Computed values

MgCu2ZrTe4 [I-42m]; r2SCAN; volume: 30 Å³/atom
Ge3P4 [#215]; r2SCAN; Poisson's ratio (Hill average): 0.194; longitudinal speed of sound in a polycrystal: 5.644 km/s; transverse speed of sound in a polycrystal: 3.478 km/s; elastic Debye temperature: 418.4 K
ScRuNiAl [#216]; r2SCAN+rVV10; density of states within about 0.2 eV of the Fermi level: 0.229 states/eV per atom; mean Fermi velocity: 3.866 10⁵ m/s
NiPSe [#156]; r2SCAN+rVV10; density of states within about 0.2 eV of the Fermi level: 0.364 states/eV per atom; mean Fermi velocity: 6.903 10⁵ m/s
Zr2V3Mn [R-3m]; PET-OMat-S (machine-learned potential) (remark: without LO-TO splitting); highest zone-center phonon frequency: 314 cm-1
V2Mo3 [R-3m]; MS1; volume: 15 Å³/atom
SrGe2Br5Cl [#8]; r2SCAN+rVV10; mean distance from Br to its 3 nearest neighbours: 2.887 Å; mean distance from Cl to its 3 nearest neighbours: 2.784 Å
Ta2V2WMo [P4mm]; HISS; calculated band gap: 0.0 eV